With optB88-vdW//rev-vdW-DF2, we obtain for SiCl$_3$ adsorbed on the (111) facet of NiSi$_2$ with Si as the terminating layer (remark: the same calculation in rev-vdW-DF2 missed its lab check) a formation energy (gas-phase references: HCl, SiH$_4$, H$_2$) of -3.48 eV.
With r2SCAN, we obtain for an In atom (neighbours O at 2.08, 2.09, 2.14, 2.15 and 2.46 Å; H at 2.02 Å; nearest metal In at 3.16 Å; 2.02 Å from the defect) at an O vacancy holding one H (charge 0; as H on metal; the missing O was bonded to 3 In; nearest metals In at 2.0 Å, In at 2.3 Å, In at 2.5 Å, In at 3.0 Å and In at 3.5 Å) in a-In–Ga–Zn–O with cation ratio In:Ga:Zn = 3:2:1 (remark: not checked against measurements; a learned potential made the glass; it may ionize in a larger cell; this method's Ga and In couplings were 30 to 70% too small in two measured radicals; the isotropic part lacks core polarization; this form is never the stable one in HSE06) an isotropic ¹¹⁵In HFCC of 222 MHz, a principal hyperfine parameter A$_{ii}$ of ¹¹⁵In (smallest in magnitude) of 203 MHz, a ¹¹⁵In HFCC (intermediate-magnitude principal component) of 205 MHz and a largest-magnitude principal value of the ¹¹⁵In hyperfine tensor of 259 MHz.
Calculations on Er on Si's site in alpha-quartz SiO2 [P3221] with HSE06 (remark: this charge state isn't settled) yield a minimum Er–O interatomic distance in charge state +3 of 2.03 Å, a displacement of Er from the lattice site in charge state +3 of 2.01 Å, a minimum Er–O interatomic distance in charge state +1 of 2.00 Å, a displacement of Er from the lattice site in charge state +1 of 1.56 Å, a minimum Er–O interatomic distance in charge state -1 of 2.06 Å and a displacement of Er from the lattice site in charge state -1 of 0.24 Å.
Calculations on a Ga atom (bonded to 4 O; 3.99 Å from the defect) at interstitial H (charge +1; as a hydroxyl; nearest metals Ga at 2.4 Å, Ga at 2.6 Å, Zn at 2.7 Å, Zn at 2.9 Å and In at 3.2 Å) in amorphous InGaZnO$_4$ with a low mass density of 4.75 g cm⁻³ with r2SCAN (remark: such values missed their lab check; a learned potential made the glass; the sign means little, as η is near 1) yield a C_Q(⁷¹Ga) of 13.6 MHz and an EFG asymmetry parameter η of 0.98.
Calculations on He_i at the 1/2⟨110⟩ 60° dislocation in Ir [Fm$\bar{3}$m] (slip vector 1/2⟨110⟩ on (111), line sense along ⟨110⟩, one defect per 8.1 Å of dislocation length) with PBEsol (remark: the same calculation in r2SCAN missed its lab check in other metals) yield a defect–dislocation binding energy, positive for attraction of 2.81 eV.
With transition-state theory on optB88-vdW//r2SCAN+rVV10, we obtain for the reaction O-H* + MoOCl4 → O-MoOCl3* + HCl on TiN(111), with a full layer of O in the places of the next N, and H on one O in three (0.93 nm² cell, gas at 10 Pa) (remark: r2SCAN+rVV10 missed its lab check on sticking probabilities; a lower path may exist; includes a rearrangement of the surface; with estimated vibrations) an Arrhenius activation energy of the reaction from the adsorbed state at 250 °C of 0.62 eV and a base-10 logarithm of the unimolecular rate constant from the adsorbed state in s⁻¹ at 250 °C of 7.9.
With r2SCAN+rVV10, we obtain for the band of the antisymmetric deformation of SiH3 bonded to Ge (2 modes per cell) at the reacting site after the step SiH3CH3(g) → SiH3* + CH3* (at neighbouring atoms of two dimers in one row (bare Ge and bare Ge)) on Si (001) (2×1 phase, H-capped elsewhere) (in-plane cell area of 2.4 nm²) (remark: the product may have lower forms) a harmonic vibrational frequency (intensity-weighted average) of 941 cm⁻¹ and a harmonic band position after H → D exchange of 674 cm⁻¹.
Calculations on the N–O complex (N$_{i}$–O$_{i}$) in 4H-SiC (4H polytype, charge -1, Cs symmetry, local vibrational mode: the highest of 5, mainly a stretch of C-N) with PBEsol at r2SCAN's lattice yield a harmonic wavenumber of 1255 cm⁻¹.
With LDA on r2SCAN+rVV10 geometries, we obtain for the 2-cation-layer free-standing (111) slab of cubic P$\bar{4}$3m HfO$_2$ (clean surface) (remark: not checked against measurements) a parent-crystal ΔE vs. bulk monoclinic (P21/c) of 127.7 meV per cation.
With DLPNO-CCSD(T)/CBS//B3LYP-D4 plus ωB97M-V/SMD solvation, we obtain for the cleavage of the Si–O bond by aqueous OH⁻ in the SiF$_3$-OSi(OH)$_3$ cluster model of SiO$_2$ (3 additional explicit H₂O, etchant at 1 mol L⁻¹, associative reaction path) (remark: this method missed its lab check; the vibrations don't confirm a saddle) a free energy of TS1 (Si–O formation with H transfer) relative to the isolated reactants at 25 °C of -13.6 kJ mol⁻¹.
With HSE06 on r2SCAN+rVV10 geometries, we obtain for Ruddlesden-Popper-type Sr$_4$Ti$_3$O$_{10}$ with 2 La and 2 Al substituting for Sr and Ti, respectively, per 2 formula units (lowest-energy configuration found, zero stress, space group C2) (remark: not checked against measurements) a calculated E$_g$ of 3.48 eV.
Calculations on cyclo[CH2CHCHCHCHCH] adsorbed on Ru(10-15) with optB88-vdW//rev-vdW-DF2 (remark: the same calculation in rev-vdW-DF2 missed its lab check) yield a reaction energy of formation from gaseous CH$_4$ and gaseous H$_2$ of 3.79 eV.